monoclinic Zr2Hf2S3O3 (Cm) / DFT (r2SCAN) (remark: doubtful: the cell and its end members may not have kept one structure) / excess enthalpy over a mechanical mixture of C2/m HfZrS3 and C2/m HfZrO3: 60.27 meV per atom